optB86b-vdW on r²SCAN geometries gives Y migration by the vacancy mechanism in W (space group Pm-3n) (on W's site, paired with a vacancy of W) (remark: not checked against measurements) a migration energy along [010] of 4.08 eV, an upper bound on the migration barrier for three-dimensional diffusion of 4.67 eV, a highest transition-state energy among the impurity hops, referenced to the ground-state impurity–vacancy complex of 4.08 eV and an impurity–vacancy binding energy (positive if attractive) of 1.99 eV.
DFT-r2SCAN gives vacancy-mediated migration of Rh in TaN (space group P-6m2, no. 187) (replacing nitrogen, with a nitrogen-site vacancy as its partner) (remark: not checked against measurements; activation energies built on it missed their lab check) an E$_{m}$ in the (001) plane of 4.24 eV, an upper bound on the migration barrier for three-dimensional diffusion of 4.80 eV and a highest transition-state energy among the impurity hops, referenced to the ground-state impurity–vacancy complex of 4.24 eV.
DFT-r2SCAN predicts that vacancy-mediated migration of Mo in IrSi (space group Pnma, no. 62) (Ir sublattice, paired with V_Ir, lattice parameters b < a < c) (remark: not checked against measurements; an upper bound; activation energies built on it missed their lab check) has a migration energy along [010] of 2.81 eV, an upper-bound migration barrier for diffusion in the (100) plane of 3.23 eV, an upper bound on the migration barrier for three-dimensional diffusion of 3.28 eV and a highest transition-state energy among the impurity hops, referenced to the ground-state impurity–vacancy complex of 2.64 eV.
optB86b-vdW on r²SCAN geometries gives Na$_{i}$ diffusion in Mo$_{2}$N (space group I4$_{1}$/amd, no. 141) (remark: not checked against measurements; the host's order may not be its lowest; the perfect host can distort, which makes this less sure) a migration barrier in all three dimensions of 0.62 eV and a solution energy at the highest saddle point, relative to bulk Na of 6.95 eV.
DFT-r2SCAN gives vacancy-mediated migration of Mg in Ru$_{2}$Al$_{3}$ (space group I4/mmm, no. 139) (replacing aluminum, with an aluminum-site vacancy as its partner) (remark: not checked against measurements; an upper bound; activation energies built on it missed their lab check) an E$_{m}$ in the (001) plane of 1.15 eV, an upper bound on the migration barrier for three-dimensional diffusion of 3.69 eV and a highest transition-state energy among the impurity hops, referenced to the ground-state impurity–vacancy complex of 0.58 eV.
DFT-r2SCAN predicts that vacancy-mediated migration of Os in TiSi$_{2}$ (space group Cmcm, no. 63) (on the Ti site, paired with a V_Ti, axes a < c < b) (remark: not checked against measurements; an upper bound; activation energies built on it missed their lab check) has a migration energy along [100] of 4.33 eV, an upper-bound migration barrier for diffusion in the (010) plane of 4.92 eV, an upper bound on the migration barrier for three-dimensional diffusion of 6.41 eV and a highest transition-state energy among the impurity hops, referenced to the ground-state impurity–vacancy complex of 3.81 eV.
PBEsol on r²SCAN geometries gives Fe$_{i}$ diffusion in TiC (space group Fm-3m, no. 225) (remark: not checked against measurements) a migration barrier in all three dimensions of 0.60 eV and a solution energy at the highest saddle point, relative to bulk Fe of 6.47 eV.
optB86b-vdW on r²SCAN geometries gives Sb$_{i}$ diffusion in TiN (space group Fm-3m, no. 225) (remark: not checked against measurements) a migration barrier in all three dimensions of 2.64 eV, a solution energy at the highest saddle point, relative to bulk Sb of 16.77 eV, an E$_{int}$ − E$_{min}$, with E$_{int}$ for the true interstitial and E$_{min}$ for the lowest-energy form, on a host site of 1.75 eV and a direct interstitial hopping barrier (no intermediate substitutional configuration) of 1.12 eV.